formula & space group & system & method & remark & result \\
\hline
Cd4SSe2Te & P3m1 & +2% biaxial strain in the (0001) plane & PBE+D3 & - & calculated band gap 0.22 eV \\
TiSiO4 & F-43m & at 5 GPa & rigid-ion Morse (force field) & - & lowest optical phonon at the zone centre (negative if imaginary) -101.2 cm⁻¹ \\
CuScF$_{2}$Cl$_{2}$ & P4mm, #99 & - & LDA & doubtful & lowest optical phonon at the zone centre (negative if imaginary) 38.76 cm⁻¹ \\
SrGeCO & P3m1 & - & RPBE & doubtful: it includes the strain energy of another functional's geometry & formation energy 0.16 eV/atom \\